{"formula": "alpha-quartz silicon(IV) oxide", "case": "tin replacing silicon, charge -1, spin 1/2, about C1 symmetry, nucleus: O with 1 Si at 1.58 Å and 1 Sn at 1.98 Å, 1.98 Å from the atom with the most spin", "xc": "HSE06", "remark": "a lower, rearranged state exists", "a_iso(¹⁷O) [MHz]": -46.1, "¹⁷O dipolar hyperfine coupling T (A∥ = a_iso + 2T) [MHz]": -6.27, "oxygen-17 quadrupole coupling constant (QCC) [MHz]": -4.63, "quadrupolar asymmetry parameter ηQ": 0.52, "site spin magnetisation (Voronoi-cell integration) [electrons]": 0.040, "local s-channel spin population (PAW-sphere projection) [electrons]": 0.005}
{"formula": "α-quartz germanium(IV) oxide", "case": "germanium vacancy, charge -1, spin 1/2, about C1 symmetry, nucleus: O with 1 Ge at 1.77 Å, with the most spin", "xc": "r2SCAN on HSE06 geometries", "remark": "this charge is never the stable one; in a test radical the isotropic part was over 25% off the all-electron value", "a_iso(¹⁷O) [MHz]": -93.6, "¹⁷O dipolar hyperfine coupling T (A∥ = a_iso + 2T) [MHz]": -137}
{"formula": "corundum (aluminum(III) oxide)", "case": "aluminum vacancy, charge +3, spin 2, about C1 symmetry, nucleus: O with 4 Al at 1.88 to 2.03 Å, 2.47 Å from the atom with the most spin", "xc": "DD-PBE0 on HSE06 geometries", "remark": "a lower, rearranged state exists; the state is in doubt; the ground state is unsure", "a_iso(¹⁷O) [MHz]": -6.15, "¹⁷O dipolar hyperfine coupling T (A∥ = a_iso + 2T) [MHz]": -6.21, "oxygen-17 quadrupole coupling constant (QCC) [MHz]": -1.00, "site spin magnetisation (Voronoi-cell integration) [electrons]": 0.140}
{"formula": "rutile tin(IV) oxide", "case": "vacancy-nitrogen pair (V_O–N_O), charge +2, spin 1/2, about C2v symmetry, nucleus: O with 3 Sn at 1.96 to 2.06 Å, 3.32 Å from the atom with the most spin, mean of 2 alike", "xc": "r2SCAN on HSE06 geometries", "remark": "in a test radical the isotropic part was over 25% off the all-electron value", "a_iso(¹⁷O) [MHz]": 0.86, "¹⁷O dipolar hyperfine coupling T (A∥ = a_iso + 2T) [MHz]": 0.09}